| formula | case | method | remark | result |
|---|---|---|---|---|
| bare Ru(0001) | reaction EtOH → C2H5O* + H* (by C-H scission; EtOH = ethanol), 1.01 nm² cell | r²SCAN+rVV10 | this method missed its lab check on barriers | activation barrier (from the adsorbed state) 0.56 eV; transition-state energy (relative to the separated reactants) -0.45 eV |
| Hf0.5Zr0.5O2 (polar orthorhombic, Pca2_1) with Y on 6.25% of cation sites and O-site vacancies of which 1.56% of O sites are compensating and 1.56% uncompensated | stress-free, Hf15Zr15Y2O62 SQS supercell, one configuration | r²SCAN+rVV10 | - | effective coordination number of O 3.4; mean bond length of O 2.138 Å |
| reaction of Ni(CH2CHCH2)2 with Si2H6 to form Ni(CH2CHCH2)(SiH3) and SiH3CH2CHCH2 in the gas phase | - | r²SCAN-D4//ωB97X-D3(BJ) | not checked against measurements | reaction enthalpy at 298 K 120.6 kJ/mol |
| gaseous HfCl(OH) | name: chloro(hydroxo)hafnium | ωB97M-V//ωB97X-D3(BJ) | not checked against measurements | anion vertical detachment energy 0.82 eV |
| Si3H8 adsorbed on the Si/Ti-terminated Ti5Si3(0001) surface | - | rev-vdW-DF2 | this method missed its lab check; the program warned about an electronic state | adsorption energy (negative if bound) -2.64 eV; formation energy (against SiH4(g) and H2(g)) -2.48 eV |
| gaseous HfEt | name: ethylhafnium | ωB97M-V//ωB97X-D3(BJ) | spin-contaminated | change in the cation's energy on relaxing from the neutral's geometry (the cation is rearranged) -0.11 eV |
| gaseous GeCl2(NMe2)2 | name: dichlorobis(dimethylamino)germane | PBE0-D3(BJ)//ωB97X-D3(BJ) | not checked against measurements | vertical ionization energy 8.35 eV; adiabatic ionization energy 7.87 eV; adiabatic electron affinity 0.93 eV; anion vertical detachment energy 2.51 eV |
| interstitial H in amorphous In-Ga oxide (In:Ga = 3:1) | 180-atom sample no. 2 | r²SCAN + transition-state theory | a learned potential made the glass; the activation energy is too high, to judge by measurements | activation energy of the defect's diffusivity (charge +1, 100 to 400 °C) 1.19 eV; log10 of the diffusivity's Arrhenius prefactor in cm²/s (charge +1, 100 to 400 °C) -3.0 |